First-principles data

formula  space group  functional  result
C₂₄H₃₄N₂O₁₂  P1̄  r²SCAN+SOC  r2SCAN+SOC band gap 2.19 eV
C5H3BrO2  Pna21  r²SCAN+rVV10 shifted to the HSE06 gap  lowest photon energy with direct absorption coefficient α_dir ≥ 1 μm⁻¹ 3.87 eV; theoretical E_onset − Eg 0.26 eV; lowest photon energy with direct absorption coefficient α_dir ≥ 10 μm⁻¹ 3.93 eV; optical absorption coefficient for vertical transitions at a wavelength of 589 nm 0.00 per μm; ideal solar cell efficiency for a 0.5 μm thick absorber with direct absorption only 0.1 %